DFT results

Crystal, Case, Functional, Remark, Oxygen-17 quadrupolar coupling C_Q [MHz]
amorphous InGaZnO4 of low density (4.75 g/cm³), "O atom (bonded to 1 In and 2 Ga; 3.58 Å from the defect) at an O vacancy (charge +2; the missing O was bonded to 1 In and 2 Zn; nearest metals In at 2.3 Å, Zn at 2.5 Å, Zn at 2.8 Å, Ga at 3.2 Å and Ga at 3.4 Å)", LAK on r2SCAN geometries, such values missed their lab check; a learned potential made the glass, 4.06